TlInF6 (P3) / HSE06 hybrid DFT / energy difference ΔE with respect to the R-3 ordered configuration -0.968 meV atom⁻¹
BiCaF6 (P-3) / WC (remark: doubtful: it includes the strain energy of another functional's geometry) / energy difference ΔE with respect to the R-3 ordered configuration 106.1 meV atom⁻¹
In2CdSiO6 (R3), R3 ordered phase, 65% dissimilar pairs / SevenNet-0 (machine-learned potential) / energy difference ΔE with respect to the R-3 ordered configuration -10.77 meV atom⁻¹
HfCdO3 (R3c), R3 ordered phase, 100% dissimilar pairs / DFT (PBEsol) / energy difference ΔE with respect to the R-3 ordered configuration -5.676 meV atom⁻¹